DFT results

crystal; symmetry; method; total magnetic moment per atom [μB per atom]
Re3NiLa5O16; P-1; r²SCAN+U; 0.0
Sc5NiTe2; Pbam; r2SCAN; 0.0
Ta5V5Ga6; Pm; r2SCAN; 0.0
NpNaKO3; P21/m; r²SCAN+U; 0.5